Task: estimate the r2SCAN result for SnMgCa2N (P4/mmm, no. 123) (remark: doubtful).
Answer: density of electronic states g(E) within roughly 0.2 eV on either side of the Fermi level 0.366 states/eV per atom

Task: estimate the HSE06 result for Pd2LaAs2 (Fmmm, no. 69).
Answer: calculated bandgap 0.00 eV
In the lab, Pd2LaAs2 (collapsed 122 structure) shows a band gap of 0 eV (a metal, no gap).

Q: What does SevenNet-0 (machine-learned potential) give for WNi3Mg2 (P4/mmm) (remark: doubtful: it relaxed to a cell whose proportions differ from the given one's by over 8%)?
A: The lowest optical phonon frequency at Γ (imaginary shown as negative) is 81.80 1/cm.

Q: What does r2SCAN give for FeB-type MnB (biaxially strained by -1% in the (100) plane)?
A: The density of electronic states g(E) within roughly 0.2 eV on either side of the Fermi level is 0.217 states/eV per atom, the spin polarization around the Fermi energy is -19.34 %, the maximum site-projected spin moment is 2.219 Bohr magnetons, the elastic strain energy is 2.979 meV/atom and the mean in-plane normal stress in the tension-positive convention is -5.819 GPa.

Task: estimate the r2SCAN+D3(BJ) result for Zn2Hf2BiSb (Imma).
Answer: density of electronic states g(E) within roughly 0.4 eV on either side of the Fermi level 0.373 states/eV per atom

Task: estimate the rMGGAC result for BeCa3N2O (P4/mmm, no. 123).
Answer: effective mass of electrons 0.40 mₑ

Q: What does optPBE-vdW give for Sr4Sc4In3Ga (I4mm) (+2% uniaxial strain along [110])?
A: The atomic volume is 31.8 Å^3/atom.

Task: estimate the r2SCAN result for TiAl3-type InPd3 (remark: without LO-TO splitting).
Answer: highest Γ-point phonon frequency 199 1/cm

Task: estimate the PET-OMat-S (machine-learned potential) result for CuIrTi4 (P4/mmm, no. 123).
Answer: lowest optical phonon frequency at Γ (imaginary shown as negative) 98.54 1/cm

Task: estimate the MS-B86bl result for Zn2PdAg (P4/mmm, no. 123).
Answer: E_f -0.30 eV per atom

Q: What does PBEsol+SOC give for GaPd3Mg2 (P-3m1, no. 164)?
A: The atomic volume is 15.0 Å^3/atom.

Task: estimate the PBEsol result for BaPd2Au4 (I4/mmm) (remark: without LO-TO splitting).
Answer: highest Γ-point phonon frequency 195 1/cm

Q: What does PBEsol give for CaCdGe (P4/nmm) (on the lattice of CaMgGe) (remark: without LO-TO splitting)?
A: The highest Γ-point phonon frequency is 185 1/cm.

Task: estimate the MACE-MPA-0 (machine-learned potential) result for V4Hf (C2/m, no. 12) (remark: doubtful: it relaxed to a cell whose proportions differ from the given one's by over 8%).
Answer: E_f 0.13 eV per atom

Task: estimate the PBEsol+SOC result for V2S3Se (Pm, no. 6).
Answer: density of electronic states g(E) within roughly 0.2 eV on either side of the Fermi level 0.578 states/eV per atom, maximum site-projected spin moment 0.705 Bohr magnetons and maximum absolute site-resolved orbital moment m_orb 0.001 Bohr magnetons

Q: What does r2SCAN give for HfZnLa2O6 (R-3, no. 148) (lattice fixed to that of La2ZnPtO6)?
A: The calculated direct gap E_g,dir is 4.274 eV.

Task: estimate the HSE06 result for P4Se3 (R-3m, no. 166).
Answer: calculated bandgap 0.00 eV

Q: What does HSEsol give for Ga2CuLiSe2S2 (C2, no. 5)?
A: The hole effective mass m_h* harmonically averaged over directions is 0.458 mₑ, the Voigt–Reuss–Hill shear modulus is 28.49 GPa, the aggregate Young's modulus Y (VRH) is 74.04 GPa, the maximum phonon frequency at Γ (simulation cell) is 409.1 1/cm, the ΔH_mix relative to LiCuGa2Se4 (I-4) and LiCuGa2S4 (I-4) is 5.506 meV/atom and the Poisson's ratio from the Hill-averaged bulk and shear moduli is 0.299.

Task: estimate the PBEsol result for Sc2InGaN4 (Cmmm) (+1.2% biaxial strain in the (100) plane).
Answer: elastic strain energy 4.032 meV/atom and mean in-plane normal stress in the tension-positive convention 5.103 GPa

Q: What does HSE06 give for Al6GaSb7 (R3m, no. 160)?
A: The calculated direct gap E_g,dir is 1.376 eV and the hole effective mass m_h* harmonically averaged over directions is 0.180 mₑ.

Q: What does GW (G0W0 from r2SCAN) give for BSe (R-3m) (+1.6% biaxial strain in the (0001) plane, other dimensions held) (remark: doubtful: a control may not isolate what it is meant to, or may not be quite as described)?
A: The calculated direct gap E_g,dir is 4.024 eV.

Task: estimate the PBEsol+D3 result for SiF4 (I-43m).
Answer: lowest optical phonon frequency at Γ (imaginary shown as negative) 124.5 1/cm

Q: What does MACE-MPA-0 (machine-learned potential) give for FeAlSr6O2 (Fm-3m, no. 225) (uniaxially strained by -1.5% along [111], zero transverse strain)?
A: The elastic strain energy is 1.582 meV/atom and the uniaxial stress (tension positive) is -1.204 GPa.

Q: What does HSE06 give for GaIr3Sc2 (R-3m, no. 166)?
A: The density of electronic states g(E) within roughly 0.2 eV on either side of the Fermi level is 0.470 states/eV per atom.